Calculated properties

r2SCAN meta-GGA predicts that NaCo2S4 [P2/m] has a volume per atom of 18.0 Å³ per atom.
r2SCAN meta-GGA gives CoNiSi4 [R-3m, #166] a volume per atom of 12.7 Å³ per atom.
r2SCAN meta-GGA gives PtGe3 [P-3m1] a volume per atom of 19.8 Å³ per atom.
r2SCAN+rVV10 predicts that Si3S7 [P2_1/c, #14] has a volume per atom of 23.8 Å³ per atom.
HSE06 hybrid DFT gives CrRh3O6 [P2_1/c, #14] a volume per atom of 10.0 Å³ per atom.
r2SCAN meta-GGA predicts that Ti5W3In2 [Pmmm] has a volume per atom of 17.2 Å³ per atom.
r2SCAN meta-GGA gives SrMgFe2 [P4/nmm] a volume per atom of 24.2 Å³ per atom.
r2SCAN+rVV10 gives MgSO2 [P-1, #2] a volume per atom of 13.2 Å³ per atom.
r2SCAN+D4 predicts that 1T-hafnium(IV) telluride [P-3m1, #164] has a volume per atom of 31.5 Å³ per atom.
r2SCAN meta-GGA predicts that YFeSi2 [Cmcm, #63] has a volume per atom of 16.8 Å³ per atom.
r2SCAN meta-GGA predicts that Sc2NbO5 [P1] has a volume per atom of 11.7 Å³ per atom.
r2SCAN meta-GGA predicts that SrNb2O5 [P4/mmm, #123] has a volume per atom of 13.6 Å³ per atom.